Calculations on Ru substituting for Si at the coincidence interface of C54 TiSi2(001) with Ru(0001) (one impurity atom per 0.79 nm², supercell of 1:3 surface unit cells, 29.9° in-plane rotation, 2% and 1.4% strain applied to ruthenium, indexed with a < b < c) with r²SCAN (remark: not checked against measurements; an idealized interface, with no sites tried inside the Ru; the conductor would break within itself first) yield a free-surface segregation energy from a substitutional site in bulk TiSi<sub>2</sub> (negative if bound), solute on the TiSi<sub>2</sub> fracture surface of -1.97 eV.

With r²SCAN, we obtain for Co_Ti at the coincidence-site interface between C54 TiSi<sub>2</sub>(001) and 3C-SiC(111) terminated by Si (1 solute per 0.59 nm², 3:7 surface-cell coincidence, twist 10.7°, SiC strain 1.6% and 1%, axes set so that a < b < c) (remark: not checked against measurements; an idealized interface, with no sites tried inside the SiC) a free-surface segregation energy from a substitutional site in bulk TiSi<sub>2</sub> (negative if bound), solute on the TiSi<sub>2</sub> fracture surface of -1.72 eV.